Computed values

Formula  System  Functional  Remark  Site-averaged Ti polar displacement δ_a [angstrom]  Average polar displacement of Ti along b [angstrom]  Mean polar off-centring of titanium along the c axis [angstrom]
8-formula-unit BaTiO3 perovskite supercell with 3 La substituted for Ba and 3 Al for Ti  single SQS, zero stress, space group Cm, pseudocubic a ≤ b ≤ c  DFT (PBEsol)  not checked against measurements; includes local shifts around the defects  0.010  0.007  0.007
perovskite BaTiO3 with 1 Zn for Ti and 2 Nb for Ti in 8 formula units  lowest arrangement found, stress-free, space group Cm, pseudocubic axes a ≤ b ≤ c  r2SCAN+rVV10  not checked against measurements; includes local shifts around the defects  0.067  0.116  0.116